DFT results

- Al2O3(0001) surface (P3121), 11.0 Å thick: GGA-PBEsol EA 3.51 eV [measured: Al2O3 (amorphous): electron affinity = 3 eV]
- WMo2Si6(001) surface (Immm), 19.2 Å thick: DFT-LDA E_vac − E_F 4.82 eV
- rock-salt NbC (Fm-3m), (001) surface, 9.0 Å film: GGA-PBE surface formation energy 1.42 J m-2 [measured: NbC (Fm-3m): mean surface energy = 2.35 J/m²]
- Li2CaGeO4(100) surface (I-42m), 5.1 Å thick: GGA-PBEsol ionization energy 6.93 eV
- NbMo2 (Fmmm): GGA-PBE speed of sound (shear waves, polycrystal) 3.183 km/s, Debye temperature from elastic wave velocities 416.9 K
- ST12 Ge, substitutional B (site 1 of 2), sublattice concentration 1/24: GGA-PBE a-axis lattice constant 5.938 angstrom, cell length c 7.041 angstrom, average distance from the dopant site to its 4 nearest neighbors 2.160 angstrom, change in average atomic volume -3.551 %
- Ga2CO (P3m1), (11-20) surface, 6.7 Å film: PBE+D3(BJ) (remark: doubtful) E_vac − E_F 5.05 eV
- BAlSb2 (R3m): GGA-PBE (remark: doubtful) DOS within ~0.2 eV of E_F 0.045 states/eV per atom